{"formula": "amorphous InGaZnO4 of low density (5.53 g/cm³)", "case": "O atom (bonded to 1 In, 1 Ga and 1 Zn; 3.86 Å from the defect) at an O vacancy (charge 0; the missing O was bonded to 1 In and 2 Ga; nearest metals Ga at 1.5 Å, In at 1.7 Å, Ga at 2.5 Å, Zn at 3.3 Å and In at 3.4 Å)", "xc": "LAK on r2SCAN geometries", "remark": "such values missed their lab check; a learned potential made the glass", "¹⁷O quadrupolar coupling constant C_Q [MHz]": 4.63}
{"formula": "amorphous oxide with a metal composition of In:Ga:Zn = 1:3:6", "case": "O atom (bonded to 1 In and 2 Ga; to 1 In, 2 Ga and 1 Zn without the defect; 2.38 Å from the defect) at an O vacancy (charge +2; the missing O was bonded to 1 Ga and 3 Zn; nearest metals Zn at 2.1 Å, Zn at 2.4 Å, Ga at 2.5 Å, Ga at 2.9 Å and Zn at 3.2 Å)", "xc": "HSE06 on r2SCAN geometries", "remark": "such values missed their lab check; a learned potential made the glass; the structure isn't a minimum in HSE06; includes a lasting rearrangement of the glass", "¹⁷O quadrupolar coupling constant C_Q [MHz]": 4.94}
{"formula": "In-Ga-O in the amorphous phase (In:Ga at. ratio 3:1)", "case": "O atom (bonded to 4 In; 3.67 Å from the defect) at an O vacancy holding one H (charge +1; as H on metal; the missing O was bonded to 3 In and 1 Ga; nearest metals In at 2.0 Å, In at 2.2 Å, In at 2.3 Å, Ga at 2.9 Å and In at 3.7 Å)", "xc": "LAK on r2SCAN geometries", "remark": "such values missed their lab check; a learned potential made the glass; the sign means little, as η is near 1", "¹⁷O quadrupolar coupling constant C_Q [MHz]": -1.52}
{"formula": "In-Zn-O in the amorphous phase (In:Zn at. ratio 1:3)", "case": "O atom (bonded to 2 In and 2 Zn; 3.72 Å from the defect) at interstitial H (charge -1; as a hydroxyl; nearest metals Zn at 2.3 Å, Zn at 2.3 Å, Zn at 2.4 Å, Zn at 2.5 Å and Zn at 2.7 Å)", "xc": "HSE06 on r2SCAN geometries", "remark": "such values missed their lab check; a learned potential made the glass; it may ionize in a larger cell; metals trap two of the electrons, and in HSE06 such forms are almost never as stable as charge +1; includes a lasting rearrangement of the glass", "¹⁷O quadrupolar coupling constant C_Q [MHz]": -3.64}
{"formula": "amorphous In-Ga-Zn oxide (In:Ga:Zn = 5:1:3)", "case": "O atom (bonded to 3 In and 1 Zn; 3.55 Å from the defect) at interstitial H (charge -1; as a hydroxyl; nearest metals Zn at 2.6 Å, In at 2.8 Å, In at 2.9 Å, In at 3.1 Å and In at 3.1 Å)", "xc": "DFT-r2SCAN", "remark": "such values missed their lab check; a learned potential made the glass; metals trap two of the electrons, and in HSE06 such forms are almost never as stable as charge +1; includes a lasting rearrangement of the glass; the sign means little, as η is near 1", "¹⁷O quadrupolar coupling constant C_Q [MHz]": 2.54, "quadrupolar asymmetry parameter ηQ": 0.99}
{"formula": "amorphous In-Ga-Zn oxide (In:Ga:Zn = 3:1:2)", "case": "O atom (bonded to 2 Ga and 2 Zn; 3.57 Å from the defect) at an O vacancy holding two H (charge 0; as two H on metals; the missing O was bonded to 2 In, 1 Ga and 1 Zn; nearest metals In at 2.1 Å, In at 2.1 Å, Ga at 2.3 Å, Zn at 2.8 Å and Ga at 3.3 Å)", "xc": "HSE06 on r2SCAN geometries", "remark": "such values missed their lab check; a learned potential made the glass; includes a lasting rearrangement of the glass", "¹⁷O quadrupolar coupling constant C_Q [MHz]": -3.69}
{"formula": "non-crystalline Ga2O3", "case": "O atom (bonded to 3 Ga; 3.82 Å from the defect) at interstitial H (charge +1; as a hydroxyl; nearest metals Ga at 2.3 Å, Ga at 2.4 Å, Ga at 2.5 Å, Ga at 2.7 Å and Ga at 3.1 Å)", "xc": "LAK on r2SCAN geometries", "remark": "such values missed their lab check; a learned potential made the glass", "¹⁷O quadrupolar coupling constant C_Q [MHz]": 3.91}
{"formula": "amorphous oxide with a metal composition of In:Ga:Zn = 1:2:1", "case": "O atom (bonded to 2 Ga and 1 Zn; 2.75 Å from the defect) at interstitial H (charge +1; as a hydroxyl; nearest metals Zn at 2.5 Å, Zn at 2.5 Å, Zn at 2.5 Å, Ga at 3.2 Å and Ga at 3.2 Å)", "xc": "LAK on r2SCAN geometries", "remark": "such values missed their lab check; a learned potential made the glass", "¹⁷O quadrupolar coupling constant C_Q [MHz]": 4.70}
{"formula": "In-Ga-O in the amorphous phase (In:Ga at. ratio 1:1)", "case": "O atom (bonded to 3 In and 1 Ga; 3.98 Å from the defect) at interstitial H (charge -1; as H on metal; nearest metals In at 1.7 Å, In at 2.0 Å, Ga at 3.2 Å, Ga at 3.5 Å and In at 3.5 Å)", "xc": "LAK on r2SCAN geometries", "remark": "such values missed their lab check; a learned potential made the glass; usually not the lowest form at this charge; includes a lasting rearrangement of the glass", "¹⁷O quadrupolar coupling constant C_Q [MHz]": -1.59}
{"formula": "amorphous oxide with a metal composition of In:Ga:Zn = 5:1:6", "case": "O atom (bonded to 3 In and 1 Zn; 3.83 Å from the defect) at interstitial H (charge +1; as a hydroxyl; nearest metals Zn at 2.2 Å, Zn at 2.3 Å, Zn at 2.4 Å, In at 2.8 Å and In at 2.9 Å)", "xc": "HSE06 on r2SCAN geometries", "remark": "such values missed their lab check; a learned potential made the glass", "¹⁷O quadrupolar coupling constant C_Q [MHz]": 1.84}
{"formula": "amorphous In-Ga-Zn oxide (In:Ga:Zn = 1:1:2)", "case": "O atom (bonded to 1 In and 3 Zn at 1.97 to 2.25 Å), defect-free, quenched sample 3", "xc": "r2SCAN with semicore states", "remark": "such values missed their lab check; a learned potential made the glass", "¹⁷O quadrupolar coupling constant C_Q [MHz]": -4.62}
{"formula": "amorphous oxide with a metal composition of In:Ga:Zn = 2:1:3", "case": "O atom (bonded to 1 Ga and 2 Zn; 2.78 Å from the defect) at an O vacancy (charge +2; the missing O was bonded to 2 In, 1 Ga and 1 Zn; nearest metals In at 2.4 Å, In at 2.5 Å, Zn at 2.6 Å, Ga at 2.8 Å and Zn at 2.9 Å)", "xc": "LAK on r2SCAN geometries", "remark": "such values missed their lab check; a learned potential made the glass", "¹⁷O quadrupolar coupling constant C_Q [MHz]": 4.48}
{"formula": "amorphous oxide with a metal composition of In:Ga:Zn = 1:3:2", "case": "O atom (bonded to 2 In, 1 Ga and 1 Zn; 3.37 Å from the defect) at an O vacancy (charge +2; the missing O was bonded to 1 In, 1 Ga and 1 Zn; nearest metals Zn at 2.4 Å, In at 2.9 Å, Ga at 3.2 Å, Ga at 3.3 Å and Ga at 3.4 Å)", "xc": "LAK on r2SCAN geometries", "remark": "such values missed their lab check; a learned potential made the glass", "¹⁷O quadrupolar coupling constant C_Q [MHz]": 3.06}
{"formula": "In-Ga-O in the amorphous phase (In:Ga at. ratio 1:5)", "case": "O atom (bonded to 3 Ga; 2.51 Å from the defect) at an O vacancy (charge +2; the missing O was bonded to 3 Ga; nearest metals Ga at 2.1 Å, Ga at 2.6 Å, Ga at 2.7 Å, Ga at 3.1 Å and Ga at 3.4 Å)", "xc": "DFT-r2SCAN", "remark": "such values missed their lab check; a learned potential made the glass; includes a lasting rearrangement of the glass", "¹⁷O quadrupolar coupling constant C_Q [MHz]": 6.86, "quadrupolar asymmetry parameter ηQ": 0.03}
{"formula": "In-Ga-O in the amorphous phase (In:Ga at. ratio 1:2)", "case": "O atom (bonded to 2 In and 2 Ga; 3.70 Å from the defect) at an O vacancy (charge +2; the missing O was bonded to 1 In and 2 Ga; nearest metals Ga at 2.1 Å, In at 2.1 Å, Ga at 2.2 Å, Ga at 2.6 Å and Ga at 3.4 Å)", "xc": "LAK on r2SCAN geometries", "remark": "such values missed their lab check; a learned potential made the glass; includes a lasting rearrangement of the glass; the sign means little, as η is near 1", "¹⁷O quadrupolar coupling constant C_Q [MHz]": -1.47}
{"formula": "amorphous In-Ga-Zn oxide (In:Ga:Zn = 4:2:3)", "case": "O atom (bonded to 1 In, 1 Ga and 1 Zn at 1.80 to 2.14 Å), defect-free, quenched sample 1", "xc": "DFT-r2SCAN", "remark": "such values missed their lab check; a learned potential made the glass", "¹⁷O quadrupolar coupling constant C_Q [MHz]": -3.40, "quadrupolar asymmetry parameter ηQ": 0.71}
{"formula": "amorphous In-Ga-Zn oxide (In:Ga:Zn = 4:1:1)", "case": "O atom (bonded to 3 In and 1 Zn at 2.06 to 2.33 Å), defect-free, quenched sample 2", "xc": "DFT-r2SCAN", "remark": "such values missed their lab check; a learned potential made the glass", "¹⁷O quadrupolar coupling constant C_Q [MHz]": 2.46, "quadrupolar asymmetry parameter ηQ": 0.24}
{"formula": "amorphous In-Ga-Zn oxide (In:Ga:Zn = 2:1:1)", "case": "O atom (bonded to 1 In, 1 Ga and 1 Zn; 3.32 Å from the defect) at interstitial H (charge -1; as a hydroxyl; nearest metals Ga at 2.4 Å, In at 2.7 Å, In at 2.9 Å, Zn at 2.9 Å and In at 3.1 Å)", "xc": "DFT-r2SCAN", "remark": "such values missed their lab check; a learned potential made the glass; the structure isn't a minimum in HSE06; it may ionize in a larger cell; metals trap two of the electrons, and in HSE06 such forms are almost never as stable as charge +1; includes a lasting rearrangement of the glass", "¹⁷O quadrupolar coupling constant C_Q [MHz]": 5.48, "quadrupolar asymmetry parameter ηQ": 0.29}
{"formula": "non-crystalline In2O3", "case": "O atom (bonded to 4 In; 3.09 Å from the defect) at interstitial H (charge +1; as a hydroxyl; nearest metals In at 2.6 Å, In at 2.6 Å, In at 2.6 Å, In at 3.1 Å and In at 3.5 Å)", "xc": "HSE06 on r2SCAN geometries", "remark": "such values missed their lab check; a learned potential made the glass", "¹⁷O quadrupolar coupling constant C_Q [MHz]": 3.37}
{"formula": "In-Zn-O in the amorphous phase (In:Zn at. ratio 1:1)", "case": "O atom (neighbours Zn at 2.03 Å (which has 4 O), Zn at 2.07 Å (4 O), In at 2.10 Å (5 O), In at 2.18 Å (6 O); 2.52 Å from the defect) at an O vacancy holding one H (charge -1; as H on metal; the missing O was bonded to 2 In and 1 Zn; nearest metals In at 1.9 Å, Zn at 2.1 Å, In at 2.2 Å, In at 3.2 Å and Zn at 3.6 Å)", "xc": "DFT-r2SCAN", "remark": "such values missed their lab check; a learned potential made the glass; the structure isn't a minimum in HSE06; it may ionize in a larger cell; metals trap two of the electrons, and in HSE06 such forms are almost never as stable as charge +1", "¹⁷O quadrupolar coupling constant C_Q [MHz]": 3.34, "quadrupolar asymmetry parameter ηQ": 0.05}
{"formula": "Ga-Zn-O in the amorphous phase (Ga:Zn at. ratio 1:2)", "case": "O atom (bonded to 4 Zn; 3.35 Å from the defect) at an O vacancy holding one H (charge +1; as H on metal; the missing O was bonded to 4 Zn; nearest metals Zn at 1.8 Å, Zn at 2.0 Å, Zn at 2.5 Å, Zn at 3.0 Å and Ga at 3.0 Å)", "xc": "DFT-r2SCAN", "remark": "such values missed their lab check; a learned potential made the glass; the sign means little, as η is near 1", "¹⁷O quadrupolar coupling constant C_Q [MHz]": 1.90, "quadrupolar asymmetry parameter ηQ": 0.90}
{"formula": "In-Zn-O in the amorphous phase (In:Zn at. ratio 1:5)", "case": "O atom (bonded to 5 Zn; to 4 Zn without the defect; 2.85 Å from the defect) at interstitial H (charge -1; as a hydroxyl; nearest metals Zn at 2.4 Å, Zn at 2.4 Å, Zn at 2.6 Å, Zn at 2.8 Å and Zn at 2.9 Å)", "xc": "LAK on r2SCAN geometries", "remark": "such values missed their lab check; a learned potential made the glass; it may ionize in a larger cell; metals trap two of the electrons, and in HSE06 such forms are almost never as stable as charge +1; includes a lasting rearrangement of the glass; the sign means little, as η is near 1", "¹⁷O quadrupolar coupling constant C_Q [MHz]": 2.44}